| crystal | symmetry | system | functional | remark | result |
|---|---|---|---|---|---|
| TiTaN2 | P-3m1 | (10-10) surface, 5.1 Å film | DFT (PBEsol) | - | calculated electronic band gap 0.00 eV |
| InAlS3 | R3c | Pb substituting for In, 1 in 6 | LAK | doubtful | M_tot per cell 0.117 μ_B; maximum site-projected spin moment 0.019 μ_B |
| SbP₂ | No. 11 | nanosheet, 1L nanosheet | PBE+D3(BJ) | - | energy of cleavage 0.93 J/m² |
| Cu₂InAlO₄(101̄0) slab | No. 164 | 10.6 Å thick layer | DFT (PBEsol) | - | IP 4.96 eV |
| TiCrN₂ | No. 123 | - | DFT (PBEsol) | - | enthalpy of formation -1.26 eV per atom |
| 3R-MoSSe | No. 160 | nanosheet, 3L | PBE+D2 | doubtful | IP 5.77 eV |
| CdZnP₂S₆ | No. 5 | - | PBE+D3(BJ) | - | enthalpy of formation -0.51 eV per atom |
| InGa₄Sb₅ | No. 8 | neutral antimony vacancy (V(Sb)) (site 2 of 5), supercell of 30 atoms | DFT (PBEsol) | - | avg. 1NN radial relaxation around the defect (+ outward, − inward) -0.491 Å; maximum host-atom displacement 0.789 Å |
| Fe₃Co₂Ni | No. 123 | platinum-on-nickel substitution (Pt(Ni)), x_Pt = 25% | r2SCAN meta-GGA | - | N(E) within ~0.4 eV of EF 0.579 states/eV per atom; spin polarisation of the electronic states near the Fermi level -56.36 %; M_tot per cell 52.86 μ_B; maximum site-projected spin moment 3.128 μ_B |
| Ba3ZrHf2O9 | P4/mmm | - | HSE03 | - | calculated widest gap in the density of states around EF 4.644 eV; calculated E_gap (HOMO-LUMO) 4.644 eV |
| In₃AlP₄(0 1 0) slab | No. 8 | 10.3 Å thick layer | DFT (PBEsol) | doubtful: it includes the strain energy of another functional's geometry | specific surface energy 0.73 J/m² |
| WGeSi(1 1 0) slab | No. 107 | 4.6 Å thick layer | DFT (PBE) | - | specific surface energy 1.86 J/m² |
| NbSSe | No. 156 | neutral sulfur vacancy (V(S)) (site 1 of 4), 36-atom supercell, referenced to the pure elements | MACE-MPA-0 (machine-learned potential) | doubtful: it includes the strain energy of another functional's geometry | E_f 2.63 eV |
| HfTiO₄ (hafnium titanate) | No. 119 | (1 0 0)-oriented surface, 3.9 Å thick layer | DFT (PBE) | - | electron affinity 3.58 eV |
| chalcopyrite cadmium tin phosphide(1 1 0) slab | - | 6.3 Å thick layer | DFT (PBEsol) | - | IP 5.27 eV |
| Pt₃Zn₃Al₂ | No. 6 | tin-on-aluminum substitution (Sn(Al)) (12-fold site), 1 out of 8 | r2SCAN meta-GGA | - | N(E) within ~0.4 eV of EF 0.280 states/eV per atom |
| kieserite-type MgH₂SeO₅ | - | neutral antisite magnesium on the selenium sublattice (Mg(Se)), supercell of 36 atoms | r2SCAN meta-GGA | - | calculated E_gap (HOMO-LUMO) 1.542 eV |
| Na4ZrCO6 | C2 | (100) surface, 9.3 Å film | HSE06@PBE | - | IP 5.63 eV |
| HfPtS₂Te₂ | No. 6 | - | r2SCAN+rVV10 | doubtful: it includes the strain energy of another functional's geometry | enthalpy of formation -0.86 eV per atom |
| CoAg(112̄0) slab | No. 187 | 5.3 Å thick layer | DFT (PBEsol) | - | total magnetic moment per atom 0.88 μB/atom |
| RbNiCl₃ (rubidium nickel chloride) | No. 194 | neutral chlorine vacancy (V(Cl)), supercell of 30 atoms | r2SCAN meta-GGA | not the ground state | avg. 1NN radial relaxation around the defect (+ outward, − inward) 0.059 Å; maximum host-atom displacement 0.147 Å |
| Mg10CdPb | P-62m | (10-10) surface, 9.5 Å film | DFT (PBEsol) | - | average nearest-neighbor distance 2.970 Å; separation of the film's two opposite outermost atomic planes 8.620 Å; shortest interatomic distance d_min 2.831 Å |
| GaSBr | No. 59 | nanosheet, 1L nanosheet | PBE0@PBE | - | electron affinity 4.31 eV |
| HfTi2N3 | P-3m1 | - | vdW-DF | - | calculated electronic band gap 0.00 eV |